First-principles data

Crystal; Symmetry; Functional; Remark; RPBE adsorption energy of Cl relative to that of OH [eV]
BaAu4Zn6; P-6m2, #187; RPBE; −1.00 eV on another face; -0.772